DFT results

Task: estimate the GGA-PBE result for the (10-10) facet of lonsdaleite (carbon) (P6$_3$/mmc) (H-passivated thin film, t = 17.4 Å).
Answer: z$_{max}$ − z$_{min}$ of the non-H nuclei in the slab 15.90 Å and minimum pair distance r$_{min}$ (H atoms omitted) 1.533 Å

Q: What does GGA-PBE give for the ordered Si$_{0.5}$Ge$_{0.5}$(100) surface (Pmna) (H-passivated thin film, t = 4.0 Å)?
A: The z$_{max}$ − z$_{min}$ of the non-H nuclei in the slab is 1.959 Å and the minimum pair distance r$_{min}$ (H atoms omitted) is 2.356 Å.

Task: estimate the GGA-PBEsol result for the (110) surface of Sn (Ia-3) (5.6 Å film, hydrogen-capped).
Answer: z$_{max}$ − z$_{min}$ of the non-H nuclei in the slab 5.446 Å and minimum pair distance r$_{min}$ (H atoms omitted) 2.779 Å

Q: What does GGA-PBEsol give for the (11-20) surface of GeSi5 (P3m1) (3.9 Å film, hydrogen-capped)?
A: The z$_{max}$ − z$_{min}$ of the non-H nuclei in the slab is 1.954 Å and the minimum pair distance r$_{min}$ (H atoms omitted) is 2.340 Å.

Q: What does LDA give for the ordered Ge$_{0.25}$Si$_{0.75}$(100) surface (C2/m) (H-passivated thin film, t = 18.9 Å)?
A: The z$_{max}$ − z$_{min}$ of the non-H nuclei in the slab is 16.46 Å and the minimum pair distance r$_{min}$ (H atoms omitted) is 2.329 Å.

Task: estimate the GGA-PBEsol result for the ordered Si$_{0.5}$Ge$_{0.25}$Sn$_{0.25}$(11-20) surface (P3m1) (H-passivated thin film, t = 4.1 Å).
Answer: z$_{max}$ − z$_{min}$ of the non-H nuclei in the slab 2.129 Å and minimum pair distance r$_{min}$ (H atoms omitted) 2.378 Å

Task: estimate the GGA-PBEsol result for the ordered Sn$_{0.25}$Si$_{0.25}$Ge$_{0.5}$(10-10) surface (P6$_3$mc) (H-passivated thin film, t = 14.3 Å).
Answer: z$_{max}$ − z$_{min}$ of the non-H nuclei in the slab 13.22 Å and minimum pair distance r$_{min}$ (H atoms omitted) 2.410 Å

Task: estimate the GGA-PBEsol result for the (100) surface of Ge5C (I-4m2) (3.7 Å film, hydrogen-capped).
Answer: z$_{max}$ − z$_{min}$ of the non-H nuclei in the slab 2.826 Å and minimum pair distance r$_{min}$ (H atoms omitted) 1.978 Å

Task: estimate the GGA-PBEsol result for the ordered Sn$_{0.5}$Ge$_{0.5}$(10-10) surface (P6$_3$mc) (H-passivated thin film, t = 11.2 Å).
Answer: z$_{max}$ − z$_{min}$ of the non-H nuclei in the slab 8.611 Å and minimum pair distance r$_{min}$ (H atoms omitted) 2.626 Å

Task: estimate the GGA-PBE result for the 4H-carborundum(10-10) surface (P6$_3$mc) (H-passivated thin film, t = 10.7 Å).
Answer: z$_{max}$ − z$_{min}$ of the non-H nuclei in the slab 9.793 Å and minimum pair distance r$_{min}$ (H atoms omitted) 1.882 Å

Task: estimate the GGA-PBEsol result for the (11-20) surface of Ge2Sn (P-3m1) (8.4 Å film, hydrogen-capped).
Answer: z$_{max}$ − z$_{min}$ of the non-H nuclei in the slab 6.434 Å and minimum pair distance r$_{min}$ (H atoms omitted) 2.443 Å

Q: What does GGA-PBE give for the diamond-cubic germanium(111) surface (Fd-3m) (H-passivated thin film, t = 10.0 Å)?
A: The z$_{max}$ − z$_{min}$ of the non-H nuclei in the slab is 7.367 Å and the minimum pair distance r$_{min}$ (H atoms omitted) is 2.482 Å.

Q: What does GGA-PBE give for the ordered Si$_{0.5}$Sn$_{0.5}$(11-20) surface (R-3m) (H-passivated thin film, t = 6.4 Å)?
A: The z$_{max}$ − z$_{min}$ of the non-H nuclei in the slab is 4.610 Å and the minimum pair distance r$_{min}$ (H atoms omitted) is 2.393 Å.

Task: estimate the r²SCAN result for the ordered Ge$_{0.75}$Si$_{0.25}$(100) surface (C2/m) (H-passivated thin film, t = 19.5 Å).
Answer: z$_{max}$ − z$_{min}$ of the non-H nuclei in the slab 16.92 Å and minimum pair distance r$_{min}$ (H atoms omitted) 2.348 Å

Q: What does GGA-PBEsol give for the ordered Sn$_{0.25}$Ge$_{0.75}$(11-20) surface (R3m) (H-passivated thin film, t = 8.4 Å)?
A: The z$_{max}$ − z$_{min}$ of the non-H nuclei in the slab is 6.417 Å and the minimum pair distance r$_{min}$ (H atoms omitted) is 2.447 Å.

Q: What does GGA-PBE give for the GeSi$_2$(001) surface (C2/m) (H-passivated thin film, t = 13.5 Å)?
A: The z$_{max}$ − z$_{min}$ of the non-H nuclei in the slab is 12.56 Å and the minimum pair distance r$_{min}$ (H atoms omitted) is 2.361 Å.

Task: estimate the GGA-PBE result for the (110) surface of diamond cubic Si (Fd-3m) (7.7 Å film, hydrogen-capped).
Answer: z$_{max}$ − z$_{min}$ of the non-H nuclei in the slab 5.761 Å and minimum pair distance r$_{min}$ (H atoms omitted) 2.356 Å

Q: What does GGA-PBEsol give for the Ge$_5$Sn(100) surface (I-4m2) (H-passivated thin film, t = 8.2 Å)?
A: The z$_{max}$ − z$_{min}$ of the non-H nuclei in the slab is 6.245 Å and the minimum pair distance r$_{min}$ (H atoms omitted) is 2.442 Å.

Q: What does GGA-PBE give for the Ge$_2$Si(001) surface (Cmcm) (H-passivated thin film, t = 16.4 Å)?
A: The z$_{max}$ − z$_{min}$ of the non-H nuclei in the slab is 13.92 Å and the minimum pair distance r$_{min}$ (H atoms omitted) is 2.381 Å.

Task: estimate the GGA-PBEsol result for the SnGe$_4$Si(010) surface (Imm2) (H-passivated thin film, t = 4.1 Å).
Answer: z$_{max}$ − z$_{min}$ of the non-H nuclei in the slab 2.102 Å and minimum pair distance r$_{min}$ (H atoms omitted) 2.423 Å

Task: estimate the GGA-PBE result for the SnSi$_5$(11-20) surface (P3m1) (H-passivated thin film, t = 8.0 Å).
Answer: z$_{max}$ − z$_{min}$ of the non-H nuclei in the slab 6.417 Å and minimum pair distance r$_{min}$ (H atoms omitted) 2.354 Å

Task: estimate the GGA-PBE result for the ordered Sn$_{0.75}$Si$_{0.25}$(11-20) surface (R3m) (H-passivated thin film, t = 9.0 Å).
Answer: z$_{max}$ − z$_{min}$ of the non-H nuclei in the slab 6.919 Å and minimum pair distance r$_{min}$ (H atoms omitted) 2.614 Å

Q: What does r²SCAN give for the SnSi$_2$Ge$_3$(010) surface (Imm2) (H-passivated thin film, t = 12.1 Å)?
A: The z$_{max}$ − z$_{min}$ of the non-H nuclei in the slab is 10.30 Å and the minimum pair distance r$_{min}$ (H atoms omitted) is 2.384 Å.

Task: estimate the GGA-PBEsol result for the ordered Sn$_{0.25}$Si$_{0.75}$(11-20) surface (R3m) (H-passivated thin film, t = 6.0 Å).
Answer: z$_{max}$ − z$_{min}$ of the non-H nuclei in the slab 4.221 Å and minimum pair distance r$_{min}$ (H atoms omitted) 2.347 Å

Q: What does GGA-PBE give for the SnGeSi$_4$(010) surface (Imm2) (H-passivated thin film, t = 8.1 Å)?
A: The z$_{max}$ − z$_{min}$ of the non-H nuclei in the slab is 6.187 Å and the minimum pair distance r$_{min}$ (H atoms omitted) is 2.358 Å.

Task: estimate the GGA-PBEsol result for the zincblende tin monocarbide(110) surface (H-passivated thin film, t = 7.1 Å).
Answer: z$_{max}$ − z$_{min}$ of the non-H nuclei in the slab 5.327 Å and minimum pair distance r$_{min}$ (H atoms omitted) 2.158 Å

Task: estimate the GGA-PBEsol result for the Si$_5$C(100) surface (I-4m2) (H-passivated thin film, t = 5.3 Å).
Answer: z$_{max}$ − z$_{min}$ of the non-H nuclei in the slab 3.853 Å and minimum pair distance r$_{min}$ (H atoms omitted) 1.897 Å